Calculations on Fe replacing Al in cubic aluminium arsenide (charge state -1, 4 unpaired electrons, free-carrier scattering neglected, defect concentration 1 × 10²⁰ cm⁻³) with HSE06 (partly with r²SCAN force constants) + T-matrix and Boltzmann transport (remark: the same calculation in r2SCAN missed its lab check on dopants that give free carriers; leaves out scattering by the defect's spin or reorientation) yield an average inverse relaxation time for phonon-defect scattering at 0.5 THz (mass term only) of 0.0024 ns⁻¹, an average inverse relaxation time for phonon-defect scattering at 1 THz (mass term only) of 0.045 ns⁻¹, an average inverse relaxation time for phonon-defect scattering at 1.5 THz (mass term only) of 0.31 ns⁻¹, an average inverse relaxation time for phonon-defect scattering at 2 THz (mass term only) of 1.8 ns⁻¹, an average inverse relaxation time for phonon-defect scattering at 3 THz (mass term only) of 13 ns⁻¹ and an average inverse relaxation time for phonon-defect scattering at 4 THz (mass term only) of 7.7 ns⁻¹.